Computed values

compound, symmetry, system, functional, remark, result
ScVFe2, P4/mmm, "(110) face, 4.1 Å thick layer", r²SCAN, doubtful, mean nearest-neighbour distance 2.434 Å; film thickness (nucleus to nucleus) 2.826 Å; shortest interatomic distance 2.331 Å
YScTe3, P21/m, "(010) face, 4.2 Å thick layer", HSE06, -, surface energy per unit area 0.38 J/m²
NiAg2Cu5, Pmmm, -, r²SCAN, -, length of lattice vector a 2.682 Å; length of lattice vector b 5.301 Å; cell length c 7.219 Å
AuCuSnBi, P3m1, "(11-20) face, 8.7 Å thick layer", r²SCAN, -, density of states within about 0.2 eV of the Fermi energy 0.423 states/eV per atom